DFT results

Sc4InBiO (Cmcm) / r2SCAN / calculated band gap with spin-orbit coupling: 0.00 eV
Ba12Rh2Au5 (C2/m) / r2SCAN / field gradient Vzz (Rh): 3.31 ×10²¹ V/m² / field gradient's asymmetry (Rh): 0.15